First-principles data

β-AuSe by r2SCAN+rVV10 → relative mass taken up as O2 in the first step 11.6 %
CdPbSe2 in P3m1 by r2SCAN+rVV10 → relative mass taken up as O2 in the first step 10.1 %
stannite CuZn2InS4 in I-42m by r2SCAN → relative mass taken up as O2 in the first step 8.2 %
WP2 in C2/m by r2SCAN → relative mass taken up as O2 in the first step 21.7 %
Cu10Te4S13 in I-42m by r2SCAN → relative mass taken up as O2 in the first step 14.3 %
Ir2Te3 in Pbcn by r2SCAN+rVV10 → relative mass taken up as O2 in the first step 2.1 %
Rb2AsTe2 in P-1 by r2SCAN+rVV10 → relative mass taken up as O2 in the first step 3.8 %
AuPSe4 in P4_2/mcm by r2SCAN+rVV10 → relative mass taken up as O2 in the first step 7.4 %
Pd3Se2S4 in P-1 by r2SCAN → relative mass taken up as O2 in the first step 10.6 %
C3N4 in P1 by r2SCAN+rVV10 → relative mass taken up as O2 in the first step 104.3 %
CuRb2SbSe4 in P2_1/m by r2SCAN → relative mass taken up as O2 in the first step 4.5 %
PbCN2 in Pnma by r2SCAN+rVV10 → relative mass taken up as O2 in the first step 12.9 %
RhNbK2P2 in Ibam by r2SCAN+rVV10 → relative mass taken up as O2 in the first step 1.4 %
Rb8As2Te9 in P-1 by r2SCAN+rVV10 → relative mass taken up as O2 in the first step 3.2 %
K2CdZnP2 in Ibam by r2SCAN+rVV10 → relative mass taken up as O2 in the first step 5.0 %
TlLaTe4 in P4/nbm by r2SCAN+rVV10 → relative mass taken up as O2 in the first step 0.6 %